Simulation summary

r²SCAN+D3(BJ) gives Hf2Sn3Te10 (P-3m1) a volume of 32.1 Å³ per atom.